r2SCAN+rVV10 on rescaled r2SCAN geometries predicts that Br in an interstitial position in ruthenium monosilicide (RuSi) (space group Pm-3m) (p(Br2) = 1 bar, compound formation neglected) (remark: not checked against measurements; the small cell strains the interstitial, raising its energy) has a log10 of the solubility in Br atoms per host atom (100 °C) of -151.6, a log10 of the solubility in Br atoms per host atom (400 °C) of -86.0 and a log10 of the solubility in Br atoms per host atom (800 °C) of -55.3.